DFT results

At the PBEsol level, Ga3Al2B3P8 [P222] shows a hole effective mass (harmonic mean over directions) of 0.270 m₀.
At the SCAN+rVV10 level, SrSnTeO6 [P312] shows a hole effective mass (harmonic mean over directions) of 4.300 m₀.
At the r2SCAN level, SnZnTe2 [P63mc] shows a hole effective mass (harmonic mean over directions) of 0.283 m₀.
According to r2SCAN+D3(BJ), BeCd2SeTe2 [I-4m2] has a hole effective mass (harmonic mean over directions) of 0.271 m₀.